We ran r2SCAN+rVV10 on a Bi1 In2(11-20) slab in P6_3/mmc and found that its specific surface energy is 0.44 J/m².
We ran r2SCAN meta-GGA on a B3 C2 Cs1 N2(0001) slab in P-6 (remark: may be polar) and found that its specific surface energy is 0.32 J/m².
We ran r2SCAN meta-GGA on the (0001) surface of Ir5HgPb2Sn4 in P-3m1 and found that its specific surface energy is 0.25 J/m².
When a Ni2 Ta3 V1(012) slab in Fmm2 is calculated with r2SCAN meta-GGA, the specific surface energy is 2.78 J/m².
We ran r2SCAN+U+rVV10 on a Cu1 O3 Si1(100) slab in P2/m and found that its specific surface energy is 0.25 J/m².
We ran r2SCAN meta-GGA on a Mo1 Nb3 S8 Tm1(0001) slab in P6_3/mmc (remark: may be polar) and found that its specific surface energy is 1.10 J/m².
When a B1 Nb11 Si11 Ta1(22-1) slab in P1 is calculated with r2SCAN meta-GGA, the specific surface energy is 1.51 J/m².
When a F12 In3 Li1 Tl2(10-2) slab in P2_1/c is calculated with r2SCAN+rVV10, the specific surface energy is 0.43 J/m².